Simulation summary

SnAuNiSb, (11-20) surface slab, thickness ≈ 10 Å, indices referred to the ordered cell, Pb substituted for the outermost Sn
functional: DFT (r2SCAN)
E_vac − EF: 4.36 eV

AlV5(100) surface (Cmmm, orthorhombic), film 6.4 angstroms in thickness
functional: r2SCAN+D3(BJ)-ATM
E_vac − EF: 5.07 eV

Zn4Au2Zr3(001) surface (C2/m, monoclinic), film 21.0 angstroms in thickness
functional: HISS
E_vac − EF: 4.25 eV

ReUB4(010) surface (Cmmm, orthorhombic), film 4.6 angstroms in thickness
functional: hybrid DFT (HSE06)
E_vac − EF: 3.24 eV

Pt2BaAsSb(010) surface (P21/m, monoclinic), film 4.6 angstroms in thickness
functional: DFT-PBEsol
E_vac − EF: 3.40 eV

rock salt CdO(001) surface, film 7.1 angstroms in thickness
functional: DFT (LDA)
remark: doubtful
E_vac − EF: 5.22 eV

TiNbNi (Ima2), (010) surface, 12.1 Å film
functional: DFT-PBEsol
E_vac − EF: 3.66 eV

GaIn3Se3S, Ga-site Pb (Pb(Ga)) in a sheet, 1 out of 4
functional: DFT (LDA)
E_vac − EF: 5.26 eV

Al2Ru3W, (110) surface slab, parent-cubic {110} orientation, thickness of about 8 Å, with replacement of the outermost aluminum by nickel
functional: DFT-PBEsol
E_vac − EF: 5.04 eV

ordered YGa0.2Al0.8(110) surface (P4/mmm, tetragonal), film 10.1 angstroms in thickness
functional: DFT-PBEsol
E_vac − EF: 3.35 eV

Nb2HfN(100) surface (P4/nmm, tetragonal), film 8.1 angstroms in thickness
functional: DFT (r2SCAN)
E_vac − EF: 3.46 eV

ordered Hf0.8Ti0.2N(110) surface (I4/m, tetragonal), film 19.9 angstroms in thickness
functional: DFT (r2SCAN)
E_vac − EF: 2.74 eV